4H-SiC (P63mc) with Sn on 6.25% of the Si sites (3.0×10²¹ cm⁻³), periodic array of neutral dopants, site beside 4 C (hexagonal), at the undoped r2SCAN lattice, site symmetry 3m, no spin-orbit coupling / r2SCAN meta-GGA (remark: not checked against measurements; another form is close in energy, and other methods may prefer it) / ΔE_VBM (doped minus undoped, host cores aligned) 0.141 eV / unfolded weight at the valence band edge Ev 74 % / projection of the VBM state onto Sn 11 % / host-core-aligned shift of the conduction band minimum (CBM) with doping 0.083 eV / retained spectral weight at the conduction band minimum (CBM) 95 % / Sn share of the CB edge 4.6 %
the gas-phase dissociation BCl2(NEt2) → BCl2 + NEt2 / PBE0-D3(BJ)//ωB97X-D3(BJ) (remark: not checked against measurements) / 0 K bond dissociation energy 5.17 eV
Si (silicon), chromium in an interstitial position paired with a substitutional boron atom, charge +1, spin 2, about Cs symmetry, nucleus: Si with 4 Si at 2.35 to 2.46 Å and 1 Cr at 2.47 Å, 2.47 Å from the atom with the most spin, mean of 2 alike / r2SCAN on HSE06 geometries / spin density integrated over the atom's Voronoi cell 0.077 electrons
vacant O site near the boundary between non-crystalline Al2O3 and non-crystalline In3GaZn2O8, 2.6 Å into the a-In3GaZn2O8 from interface 1 / r2SCAN meta-GGA (remark: one site in one model; shallow levels aren't counted; the defect moves or rebonds away from this site; a lower structure may be missing) / Fermi-level-independent charge state in the band gap of amorphous In3GaZn2O8 2 e
hafnium tin carbide MAX phase (P6_3/mmc), r²SCAN geometry / HSE06 + Boltzmann transport with a constant mean free path (remark: the same calculation in r2SCAN missed its lab check) / effective carrier density derived from the magnitude of the averaged Hall coefficient at 295 K 4.47 ×10²² cm⁻³ / 295 K Hall mobility per nm of MFP 0.995 cm²/(V s)
a-HfO2 slab with 6.7 surface OH per nm², HfI4 adsorbed on a full inhibitor layer of bis(dimethylamino)dimethylsilane (bound by SiMe2(NMe2)2 + H* → SiC4H12N* + C2H7N; 1.7 per nm²), 1.19 nm² surface unit cell, gas-phase pressure of 10 Pa / transition-state theory on rev-vdW-DF2//r2SCAN+rVV10 (remark: not checked against measurements; one patch of a glass that a learned potential made; with estimated vibrations) / log10 of the equilibrium fractional coverage by the intact molecule at 250 °C, ignoring reactions -10.1
elementary step CHOH* + * → HCO* + H* on Ru(10-15) / r2SCAN+rVV10//rev-vdW-DF2 (remark: the same calculation in rev-vdW-DF2 missed its lab check) / activation energy (Ea) relative to the adsorbed reactant state 0.67 eV
adsorbed silicon atom on the Nb/Si-terminated (11-20) facet of NbSi2 in the C40 structure, bulk-terminated, minimum-surface-energy termination / DFT (PBEsol) (remark: not checked against measurements; this ideal face wouldn't be stable in equilibrium) / effective formation energy at 300 °C relative to the stoichiometric bulk crystal -0.32 eV
amorphous SiO2 with 4.1 OH per nm², reaction O-H* + SiH(NMe2)3 → O-SiH(NMe2)2* + HNMe2 (SiH(NMe2)3 = tris(dimethylamino)silane), 1.45 nm² cell / r2SCAN+rVV10 (remark: one patch of a glass that a learned potential made; the slab has a lower form) / length of the Si-O bond created by the reaction, measured in the product 1.69 Å / length of the H-O bond created by the reaction, measured in the product 0.97 Å
gas-phase dissociative ionization e⁻ + GaMe2(GeH3) → GaMe2⁺ + GeH3 + 2 e⁻ / CCSD(T)//ωB97X-D3(BJ) (remark: not checked against measurements) / thermochemical threshold Eth(0 K) 8.89 eV
amorphous Si3N4 with surface densities of 4.3 NH2 and 4.3 NH per nm², reaction N-H* + Hf(NMe2)4 → N-Hf(NMe2)3* + HNMe2 (Hf(NMe2)4 = tetrakis(dimethylamido)hafnium), 1.16 nm² surface unit cell, gas-phase pressure of 10 Pa / transition-state theory on HSE06-D3(BJ)//r2SCAN+rVV10 (remark: r2SCAN+rVV10 missed its lab check on sticking probabilities; crowded by its periodic images; its edge-sharing tetrahedra may be unusually reactive; one patch of a glass that a learned potential made; the adsorbed molecule has a nearly broken bond; the slab has a lower form) / Arrhenius activation energy of the surface reaction starting from the adsorbed state at 250 °C 0.31 eV / log10 of the first-order rate constant for reaction of the adsorbed species, in s⁻¹, at 250 °C 10.1
the aqueous equilibrium [InCl3(H2O)3] ⇌ [InCl3(OH)(H2O)2]⁻ + H⁺ / ωB97M-V/SMD//B3LYP-D4 with 12 explicit outer waters (remark: this method missed its lab check; the method's mean absolute error on like measurements is 1.6 log units) / negative base-10 logarithm of the acid dissociation constant at 25 °C 4.5 / standard Gibbs energy of reaction (ΔrG°) at 25 °C 25.4 kJ mol⁻¹
the aqueous cleavage of the In-As bond of In(OH)2(H2O)-AsH2 (a cluster model of InAs) by H2SO4, 3 further explicit waters, etchant at 1 mol/L, its parts already together, a path on which the metal first binds the new group / ωB97M-V/SMD//B3LYP-D4 (remark: this method missed its lab check; no saddle was found, so a constrained structure stands in for it; includes the metal's uptake of water; the metal may hold too few waters) / E_elec rel. to isolated reactants (TS4, In-As breaking) -72.9 kJ mol⁻¹
gas-phase dissociative ionization e⁻ + Si(NH2)(OMe)2 → Si(NH2)(OMe)⁺ + OCH3 + 2 e⁻ / ωB97M-V//ωB97X-D3(BJ) (remark: not checked against measurements) / thermochemical threshold Eth(0 K) 10.97 eV
neutral K atom interacting with a neutral Co atom in vacuum, collision: head-on, energy: CM frame, electronic state: lowest found / scalar-relativistic ωB97M-V (remark: not checked against measurements) / minimum internuclear distance at a collision energy of 1 eV 1.951 Å / minimum internuclear distance at a collision energy of 3 eV 1.706 Å / minimum internuclear distance at a collision energy of 10 eV 1.413 Å / minimum internuclear distance at a collision energy of 30 eV 1.165 Å / minimum internuclear distance at a collision energy of 100 eV 0.900 Å / minimum internuclear distance at a collision energy of 300 eV 0.693 Å
an adlayer of CH3C on Si-terminated CoSi2(111), 1.12 nm² cell / rev-vdW-DF2 (remark: the surface itself rearranges; lies above a mixture of thinner and denser layers in rev-vdW-DF2) / φ (coverage 2.7 nm⁻²) 4.15 eV / mean Bader charge per adsorbate at 2.7 per nm² -1.05 e / φ (coverage 4.5 nm⁻²) 3.99 eV / mean Bader charge per adsorbate at 4.5 per nm² -1.33 e
tetragonal MoSi2(110)/TiN(111) CSL heterointerface (N-terminated TiN) with interstitial F, 0.71 nm² of interface per solute atom, surface cell ratio 4:9, relative rotation 0.1°, residual TiN strain 0.9% / 0.6% / r2SCAN meta-GGA (remark: not checked against measurements; an idealized interface, with no sites tried inside the TiN; the fracture surfaces are metastable) / E_seg^FS, interstitial solute from bulk MoSi2 to the MoSi2 fracture surface (negative = bound) -6.88 eV
bixbyite In2O3 (Ia-3), interstitial H, charge +1, no free-carrier scattering, 1e20 defects/cm³ / r2SCAN + T-matrix and Boltzmann transport (remark: this method missed its lab check on dopants that give free carriers; the defect's scattering is probably a little low) / κph at 300 K for a 20 nm phonon-boundary scattering length 3.65 W m-1 K-1 / κph at 300 K for a 100 nm phonon-boundary scattering length 6.08 W m-1 K-1 / κph at 300 K for a 1000 nm phonon-boundary scattering length 10.2 W m-1 K-1
an O vacancy in a stack of amorphous HfO2 between W(110) electrodes, 1.2 Å from the electrode's outer plane at interface 1, at a site bonded to 1 Hf + 3 W, 8.8×10¹³ per cm² / HSE06 hybrid DFT (remark: one site in one model; not checked against measurements) / formation energy at the Fermi energy of the electrode, using the O2 molecule as the chemical potential reference 3.99 eV / energy cost of moving oxygen from this site to an interstitial site deep in the electrode (negative when favourable) 4.50 eV / O transfer energy from this site to the nearer interface (negative = favourable) -0.38 eV
gas-phase dissociation Hacac → CH3C(CH)OH + CH3CO, parent molecule: acetylacetone (enol) / CCSD(T)//ωB97X-D3(BJ) (remark: not checked against measurements) / 0 K bond dissociation energy 4.68 eV
amorphous indium gallium zinc oxide with an atomic ratio of In:Ga:Zn = 2:1:1, In atom (bonded to 5 O; to 6 O without the defect; 2.58 Å from the defect) at an O vacancy (charge 0; the missing O was bonded to 2 In and 1 Ga; nearest metals Ga at 1.6 Å, In at 1.9 Å, In at 2.6 Å, Zn at 2.7 Å and Zn at 2.9 Å) / LAK on r2SCAN geometries (remark: such values missed their lab check, which had only other elements; a learned potential made the glass) / ¹¹⁵In NQCC (C_Q) -229 MHz
gaseous MnCl(CO)3, name: tricarbonylchloromanganese / B2GP-PLYP-D3(BJ)//ωB97X-D3(BJ) (remark: not checked against measurements; the double hybrid and the other functionals disagree) / vertical IE 10.08 eV
TaN (tantalum nitride) (P-6m2), WC-type phase, compressed in the [0001] direction under uniaxial stress conditions / r2SCAN meta-GGA / stored elastic energy at 12% strain in compression 501.4 meV per atom / stored elastic energy at 14% strain in compression 712.0 meV per atom / stored elastic energy at 16% strain in compression 970.3 meV per atom / stored elastic energy at 18% strain in compression 1281.7 meV per atom / stored elastic energy at 20% strain in compression 1651.4 meV per atom
a-TiO2 slab with 4.1 surface OH per nm², reaction MoCl5 → MoCl4* + Cl* at a full inhibitor layer of 3-hexyne (bound by hexyne + H* → C6H11*; 2.7 per nm²), less one molecule per cell,, 1.46 nm² surface unit cell / rev-vdW-DF2//r2SCAN+rVV10 (remark: not checked against measurements; an unconfirmed saddle; one patch of a glass that a learned potential made) / energy of the transition state with respect to the separated reactants -0.84 eV / Ea from the adsorbed state 0.32 eV / ΔETS = ETS(with inhibitor) − ETS(without inhibitor), best site on each surface 0.27 eV